Within r²SCAN+rVV10, GaNiCoHf [No. 216] is found to have a DOS near E_F (about ±0.2 eV) of 0.217 states/eV per atom, a Fermi velocity averaged over the Fermi surface of 4.968 10⁵ m/s, a spin polarization ratio near the Fermi energy of 50.81 % and a largest atomic spin magnetic moment of 1.485 μB. Within r²SCAN, a (111) film of VRu3 (about 9 Å thick, with Ir for the outermost Ru) (remark: doubtful) is found to have a DOS near E_F (about ±0.2 eV) of 1.016 states/eV per atom. Within r²SCAN, a (11-20)-oriented MnAgSe2 surface [No. 164] (film thickness 3.8 Å) (remark: doubtful) is found to have a DOS near E_F (about ±0.2 eV) of 0.661 states/eV per atom. Within HSE, Al2Zn3Mg2 [No. 12] is found to have a DOS near E_F (about ±0.2 eV) of 0.266 states/eV per atom. Within GGA-PBEsol, a (110)-oriented Hf4C3N surface [No. 123] (film thickness 9.2 Å) is found to have a DOS near E_F (about ±0.2 eV) of 0.172 states/eV per atom. Within GGA-PBEsol, a (010)-oriented Sn2Ag2Ba3 surface [No. 12] (film thickness 9.9 Å) is found to have a DOS near E_F (about ±0.2 eV) of 0.625 states/eV per atom. Within HSE, a (001)-oriented Ni5Pt2Fe2 surface [No. 12] (film thickness 12.5 Å) is found to have a DOS near E_F (about ±0.2 eV) of 0.363 states/eV per atom, a spin polarization ratio near the Fermi energy of -33.97 % and a largest atomic spin magnetic moment of 3.535 μB. a (001)-oriented CrSc2C2 surface [No. 12] (film thickness 5.5 Å) was studied in r²SCAN, where its DOS near E_F (about ±0.2 eV) equals 0.665 states/eV per atom. Within r²SCAN, a (001)-oriented MoTiSi surface [No. 62] (film thickness 12.0 Å) is found to have a DOS near E_F (about ±0.2 eV) of 0.624 states/eV per atom. Within GAM, a (001)-oriented InCu3Au surface [No. 74] (film thickness 12.7 Å) is found to have a DOS near E_F (about ±0.2 eV) of 0.276 states/eV per atom. Within r²SCAN+SOC, a (100)-oriented Os2YSi2 surface [No. 139] (film thickness 8.2 Å) is found to have a DOS near E_F (about ±0.2 eV) of 0.738 states/eV per atom. Within HSE, SnZnNb4C2 [No. 187] is found to have a DOS near E_F (about ±0.2 eV) of 0.422 states/eV per atom.